## clean W(110) compared with amorphous SiO2 with an OH density of 4.1 nm⁻², initial uptake of HfI4 after the inhibitor 3-hexyne (100 Pa; a layer with a one-molecule gap in each cell wherever it stays), precursor at 10 Pa
transition-state theory on rev-vdW-DF2//r2SCAN+rVV10 (no better than guessing on published processes) results
remark: this method missed its lab check on sticking probabilities; first steps on ideal surfaces, not a film's selectivity; one patch of a glass that a learned potential made; the reference surface relaxed to a lower form; the slab has a lower form; this approach missed its lab check on selectivity; uptake on W(110) may be too high
log10 of the uptake rate on W(110) over that on SiO2 (150 °C): 0.0
log10 of the uptake rate on W(110) over that on SiO2 (250 °C): 0.0